## HfB2 in P6/mmm, Cu on B's site
PBEsol on r²SCAN geometries results
remark: not checked against measurements; may not be converged with the cell's size
solution energy (against bulk Cu and bulk B): 2.51 eV

## an extra Ru atom in amorphous La2Si2O7, charge -1, Fermi level at mid-gap, mean over cells' lowest sites
r²SCAN+rVV10 on r²SCAN geometries results
remark: not checked against measurements; a learned potential made the glass
solution energy (against bulk Ru): 4.51 eV
solution energy (against a free Ru atom): -2.16 eV

## single Mg impurity atom in fluorosilicate glass (FSG) (SiOF) with 7% F, charge 0, mean over cells' lowest sites
r2SCAN results
remark: not checked against measurements; the glass is a bond-switching model
solution energy (against bulk Mg): 0.81 eV
solution energy (against a free Mg atom): -0.90 eV

## densified amorphous SiO2, one Ar atom, at one cell's lowest site, centred 2.76 Å from the nearest atom of the undisturbed glass, closest contact Ar to O 2.88 Å
r²SCAN on r²SCAN+rVV10 geometries results
remark: not checked against measurements; the glass is a bond-switching model
solution energy (from the free gas, negative if bound): 0.29 eV

## excess Mo atom in non-crystalline HfSiO4, charge +2, Fermi level at mid-gap, mean over cells' lowest sites
PBEsol on r²SCAN geometries results
remark: not checked against measurements; a learned potential made the glass
solution energy (against bulk Mo): 2.90 eV
solution energy (against a free Mo atom): -4.21 eV

## excess Mn atom in non-crystalline SiO2, charge +1, Fermi level at mid-gap, mean over cells' lowest sites
HSE06 on r²SCAN geometries results
remark: not checked against measurements; a learned potential made the glass
solution energy (against a free Mn atom): -1.10 eV

## Al1 N2 Ti1 in I41/amd, aluminum-site nickel (NiAl), an ordered alloy
r2SCAN results
remark: not checked against measurements
solution energy (against bulk Ni and bulk Al): 2.51 eV

## Ni2 Si1 in Pnma, oxygen at an interstitial site (O_i), most stable site, O next to 2 Si and 4 Ni, O taken from H2O with release of H2
r2SCAN results
remark: not checked against measurements
solution energy (without zero-point energy): 2.56 eV
solution energy (with zero-point energy): 2.32 eV

## an extra Mo atom in amorphous TiO2, charge +5, Fermi level at mid-gap, mean over cells' lowest sites
DD-PBE0 on r²SCAN geometries results
remark: not checked against measurements; a learned potential made the glass
solution energy (against a free Mo atom): -10.15 eV

## amorphous SiBCN with 8% H (modelled as Si28B24N54C8H10), one CO2 molecule, at one cell's lowest site, centred 2.62 Å from the nearest atom of the undisturbed glass, closest contact O to H 2.07 Å
rev-vdW-DF2 on r²SCAN+rVV10 geometries results
remark: not checked against measurements; the glass is a bond-switching model; for the intact gas, which may also react with the glass
solution energy (from the free gas, negative if bound): -0.19 eV

## CuAl2 in I4/mcm, Hf on Al's site
optB86b-vdW on r²SCAN geometries results
remark: not checked against measurements
solution energy (against bulk Hf and bulk Al): -0.33 eV

## MoSi2 in I4/mmm, Au on Mo's site, rich limits set by the pure elements or spontaneous vacancies, ignoring other compounds
optB86b-vdW on r²SCAN geometries results
remark: not checked against measurements; may not be converged with the cell's size
solution energy (Mo-rich, Au from bulk Au): 3.78 eV
solution energy (Si-rich, Au from bulk Au): 2.40 eV

## Al3 Sc1 in Pm-3m, sulfur at an interstitial site (S_i), most stable site, S next to 5 Al, host Al displaced off the lattice sites, S taken from S2 gas
RPBE on rescaled r²SCAN geometries results
remark: not checked against measurements
solution energy (without zero-point energy): 1.62 eV
solution energy (with zero-point energy from r2SCAN): 1.64 eV

## TiC in Fm-3m, Au on Ti's site
RPBE on r²SCAN geometries results
remark: not checked against measurements
solution energy (against bulk Au and bulk Ti): 6.86 eV

## excess Rh atom in non-crystalline Ti38B25N37, relaxed from the largest voids, mean over sites
RPBE on r²SCAN geometries results
remark: not checked against measurements; a learned potential made the glass
solution energy (against bulk Rh): 0.24 eV

## H-free a-SiO_xC_y with 9 at.% C (cell composition Si42C10O64), one Ar atom, at one cell's lowest site, centred 3.41 Å from the nearest atom of the undisturbed glass, closest contact Ar to O 3.42 Å
PBE0-D3(BJ) on r²SCAN+rVV10 geometries results
remark: not checked against measurements; the glass is a bond-switching model
solution energy (from the free gas, negative if bound): -0.24 eV

## single Zn impurity atom in fluorosilicate glass (FSG) (SiOF) with 7% F, charge +1, Fermi level at mid-gap, mean over cells' lowest sites
r2SCAN results
remark: not checked against measurements; the glass is a bond-switching model
solution energy (against bulk Zn): 2.19 eV
solution energy (against a free Zn atom): 0.71 eV

## ZrN in Fm-3m, Mo on Zr's site, rich limits set by the pure elements or spontaneous vacancies, ignoring other compounds
r2SCAN results
remark: not checked against measurements
solution energy (Zr-rich, Mo from bulk Mo): 2.81 eV
solution energy (N-rich, Mo from bulk Mo): 0.59 eV

## an extra Cs atom in amorphous Si3N4, charge +1, Fermi level at mid-gap, mean over cells' lowest sites
HSE06 on r²SCAN geometries results
remark: not checked against measurements; a learned potential made the glass; the guest binds to a flaw of the glass in some cells; the glass settled further in some cells
solution energy (against a free Cs atom): 0.48 eV

## Cu in Fm-3m, iodine at an interstitial site (I_i), most stable site, I takes a site of Cu and pushes that atom out, I next to 13 Cu, host Cu displaced off the lattice sites, I taken from HI with release of H2
PBEsol on rescaled r²SCAN geometries results
remark: not checked against measurements; the small cell strains the interstitial, raising its energy
solution energy (without zero-point energy): 5.98 eV
solution energy (with zero-point energy from r2SCAN): 5.99 eV

## single La impurity in OSG (SiCOH) with a CH3/Si ratio of 1, charge 0, mean over cells' lowest sites
r²SCAN+rVV10 on r²SCAN geometries results
remark: not checked against measurements; the glass is a bond-switching model
solution energy (against bulk La): 0.95 eV
solution energy (against a free La atom): -3.26 eV

## excess Rh atom in non-crystalline Ru50Ta50, relaxed from the largest voids, mean over sites
r2SCAN results
remark: not checked against measurements; a learned potential made the glass
solution energy (against bulk Rh): -0.17 eV

## Rh in Fm-3m, S at a vacancy trap site, S next to 8 Rh, including the vacancy's formation, S taken from H2S with release of H2
RPBE on rescaled r²SCAN geometries results
remark: not checked against measurements
solution energy (without zero-point energy): 1.43 eV
solution energy (with zero-point energy from r2SCAN): 1.33 eV

## added Ge atom in organosilicate glass (SiCOH), methyl-to-silicon ratio 2:3, charge +2, Fermi level at mid-gap, mean over cells' lowest sites
r²SCAN+rVV10 on r²SCAN geometries results
remark: not checked against measurements; the glass is a bond-switching model
solution energy (against bulk Ge): 4.54 eV
solution energy (against a free Ge atom): 0.48 eV